DFT results

We ran SevenNet-l3i5+D3(BJ) (machine-learned potential) on Mg2SeI2 (space group P-3m1) (remark: without LO-TO splitting) and found that its maximum zone-center phonon frequency (no LO-TO splitting) is 254 1/cm.
When a substitutional Sn impurity at the Al site (site 3 of 3) in Al5Sc4Ba (space group P4/mmm) (1 of 20 replaced) is calculated with hybrid DFT (HSE06), the density of states N(E) averaged over approximately E_F ± 0.4 eV is 0.457 states/eV per atom.
When P substituting for N in SrIrBN (space group P4/nmm) (1 in 8) is calculated with hybrid DFT (HSE06), the density of states N(E) averaged over approximately E_F ± 0.4 eV is 0.365 states/eV per atom.
We ran DFT (PBEsol) on a substitutional As impurity at the Te site in HgNaCsTe2 (space group C2/m) (1 of 12 replaced) and found that its cell spin magnetic moment is 1 μ_B and its max. atomic spin moment m_s is 0.386 μ_B.
We ran DFT (PBEsol) on ULi4O5(110) (space group I4/m) (film thickness 14.2 Å) and found that its calculated VBM–CBM gap is 2.04 eV.
We ran DFT (r2SCAN) on Cl substituting for O in Y3O (space group R-3c) (1 in 8) and found that its a-axis lattice constant is 6.252 Å, its c-axis length is 17.05 Å, its avg. dopant–NN distance (6 neighbors) is 2.688 Å and its atomic volume change ΔΩ/Ω_0 is 3.076 %.
When a neutral Si antisite on the In site in In3CuCa3Si2 (space group P31m) (vs. pure elements, 27 atoms/cell) is calculated with DFT (LDA) (remark: doubtful: it includes the strain energy of another functional's geometry), the formation enthalpy is 0.62 eV.
We ran r²SCAN+SOC on the neutral Cu vacancy (6-fold site) in Cu5La (space group F-43m) (24-atom host supercell, La-rich regime) (remark: doubtful: it includes the strain energy of another functional's geometry) and found that its formation enthalpy is 0.49 eV.